Calculated properties

Formula; Space group; System; Functional; Energy of formation [eV]
monoclinic Ba5CrN5; C2/m; neutral Cr vacancy (VCr), in the chromium-rich limit; r2SCAN+rVV10; 5.9
monoclinic C4H8N2O3; P21/c; neutral H vacancy (VH), Wyckoff 4e, x = 0.21, y = 0.75, z = 0.53, hydrogen-rich growth conditions; r2SCAN+rVV10; 1.5
tetragonal Ca2CoRu3B4; P-4m2; neutral Ca vacancy (VCa), in the calcium-rich limit; r2SCAN; 3.7
A15 Nb3Al; Pm-3n; neutral Nb vacancy, Nb-rich; r2SCAN; 2.2
orthorhombic CaFeO3; -; neutral Fe vacancy (VFe), in the iron-rich limit; r2SCAN+U; 6.7
Tb2Ru2O7; Fd-3m; neutral O vacancy, site 48f at 0.41 0.12 0.12, O-rich; r2SCAN; 4.1
hexagonal LaPd5; P6/mmm; neutral La vacancy (VLa), in the lanthanum-rich limit; r2SCAN; 6.0
La4Ga2O9 cuspidine; -; neutral O vacancy (VO), Wyckoff 4e, x = 0.07, y = 0.75, z = 0.88, oxygen-rich growth conditions; r2SCAN; 4.1